First-principles data

Crystal	Case	Functional	Remark	Result
aqueous conversion of [Mn(C2H7NO)(OH)(H2O)3]⁺ (octahedral, sextet, ligand bound by 1 alcohol OH and 1 amine N, protonated at coordinated alcohol O) to [Mn(C2H7NO)(OH)(H2O)4]⁺ (octahedral, sextet, ligand bound by 1 amine N, protonated at alcohol O)	balanced by liquid water; ligand, in any protonation state: ethanolamine	r2SCAN-D4/SMD//B3LYP-D4 with no outer waters	not checked against measurements	standard Gibbs energy change at 25 °C -4.1 kJ/mol
reaction Rh(acac)(cod)* → Rh(CH3C(O)CHC(CH2)O)(cod)* + H* on Rh(211) precovered with 5.6 CH3 per nm²	1.78 nm² cell, acac: acetylacetonate, cod: 1,5-cyclooctadiene	RPBE//rev-vdW-DF2	the clean surface was searched harder than the layer; it binds differently on the clean surface	energy of the transition state less that on the clean surface, both relative to the gas 3.79 eV